Calculated properties

[r²SCAN+rVV10 with HSE06 band edges] ordered Sb2Se1.5S1.5 (space group Pmc2_1, #26), Sn(Sb), 2b position, fractional coordinates 0.5, 0.42, 0.94, optimal growth conditions for forming the defect (remark: further charges may be stable): formation energy with Fermi level at valence band top (charge +1) = 0.10 eV, formation energy with Fermi level at valence band top (charge 0) = 0.62 eV, formation energy with Fermi level at valence band top (charge -1) = 1.09 eV
[r²SCAN] CaCN2 (calcium cyanamide) (space group Pnma, #62), (010) face, outermost layer CaCN2, subsurface CaCN2: filled surface states above valence top = 0.24 eV, empty surface states below conduction bottom = 0.64 eV, tensile surface stress averaged over directions = -0.1 N/m